Cu₂GaBS₄ in I4̄, No. 82 by r2SCAN+D3(BJ) => calculated band gap 2.20 eV